At the MACE-MPA-0+D3(BJ) (machine-learned potential) level, H$_6$Li$_2$O$_6$Pt (space group P$\bar{3}$) (-0.75% (0001) biaxial strain) shows a V/N of 7 Å^3/atom.